Computed values

| Compound | System | Method | Ba 6s character of the excess-electron orbital in the relaxed anion [%] | Portion of the geometry-optimised anion's extra-electron orbital falling outside the shells occupied in the free atoms [%] | RMS orbital radius of the additional electron in the relaxed negative ion [Å] |
|---|---|---|---|---|---|
| gaseous BaF | name: barium monofluoride | ωB97M-V//ωB97X-D3(BJ) | 86 | 13 | 3.5 |